DFT results

| Crystal | Symmetry | Case | Functional | Result |
|---|---|---|---|---|
| IrCoPtAl(110) slab | P4mm, tetragonal | 5.9 Å thick film | HISS | density of states within about 0.2 eV of the Fermi level 0.291 states/eV per atom; spin polarisation near the Fermi level -8.54 %; largest spin moment on one atom 2.586 μB |
| V2Pd5 | C2/c, monoclinic | - | MEAM (force field) | volume 14.5 Å³ per atom |
| Te2SeSO8 | Cm | - | GGA-PBEsol | formation energy -1.03 eV per atom |
| AgMnBr3 | C2/m, monoclinic | - | r2SCAN+rVV10 | calculated band gap 2.31 eV |
| TlHfS2F(010) slab | P21/m, monoclinic | 7.3 Å thick film | HSE12 | electron affinity 3.08 eV |
| Ru4Rh5 | I4/mmm, tetragonal | iron-on-rhodium substitution (Fe(Rh)) (next to 8 Rh and 4 Ru), 1 of 15 replaced | GGA-PBEsol | substitution energy 0.30 eV |
| HfV2Ga4 | I4/mmm, tetragonal | neutral vacant gallium site (Va(Ga)), 28 atoms per supercell, pure elements as reference | GGA-PBEsol | formation energy 2.38 eV |
| HfZrAsP | P-6m2 | neutral Hf vacancy, 32-atom cell, from the pure elements | SevenNet-l3i5 (machine-learned potential) | formation energy 2.86 eV |
| SrAuP | Immm, orthorhombic | - | r²SCAN | density of states within about 0.2 eV of the Fermi level 0.060 states/eV per atom |
| Ba2Ag4SbAs3 | P-4m2, tetragonal | neutral vacant silver site (Va(Ag)) (site 3 of 3), 30 atoms per supercell, pure elements as reference | r²SCAN | formation energy 0.29 eV |
| Fe5Al8 | I-43m, cubic | ruthenium-on-iron substitution (Ru(Fe)) (13-fold site), 1 of 10 replaced | HSE | substitution energy -1.85 eV |
| NiCu3Al6(11-20) slab | P3m1, trigonal | 8.2 Å thick film | r²SCAN | surface energy 1.29 J/m² |